First-principles data

- acid hydrolysis of the Si–N bond in the silicon nitride cluster model SiF$_{3}$-N(SiH$_{3}$)$_{2}$ by H$_{3}$O⁺ in aqueous solution, 6 additional explicit water molecules, 1 M etchant, associative mechanism: LC-ωPBE-D3(BJ)/SMD//B3LYP-D4 (remark: this method missed its lab check; probably too high, as the hydronium must stay beside the bond) ΔG(TS4) vs. separated reactants (Si–N cleavage, 25 °C) 24.0 kJ/mol, ΔG(separated reactants → product complex) at 25 °C -9.3 kJ/mol
- Si–N bond rupture upon HF attack on the silicon nitride model compound Si(NHSiH$_{3}$)F$_{2}$-NHSiH$_{3}$ in aqueous media, 3 additional explicit water molecules, 1 M etchant, associative mechanism: r²SCAN-D4/SMD//B3LYP-D4 (remark: this method missed its lab check) ΔG(TS4) vs. separated reactants (Si–N cleavage, 25 °C) 2.5 kJ/mol
- Si-N bond breaking by H2O at the Si(NH$_{2}$)$_{2}$-NH site of the silicon nitride ring model Si(NH$_{2}$)$_{2}$NH(SiH$_{2}$NH)$_{3}$ in water, +3 explicit H2O, pure H2O, associative: ωB97M-V/C-PCM//B3LYP-D4 (remark: this method missed its lab check) ΔG(TS4) vs. separated reactants (Si–N cleavage, 25 °C) 44.2 kJ/mol, ΔG(separated reactants → product complex) at 25 °C -20.7 kJ/mol
- hydrolytic cleavage of the silicon–oxygen bond of the SiO$_{2}$ model compound SiF$_{3}$-OSi(OH)$_{3}$ by H2O in an aqueous medium, +6 explicit H2O, pure H2O, associative: r²SCAN-D4/SMD//B3LYP-D4 (remark: this method missed its lab check; the vibrations don't confirm a saddle) ΔG(TS4) vs. separated reactants (Si–O cleavage, 25 °C) 10.8 kJ/mol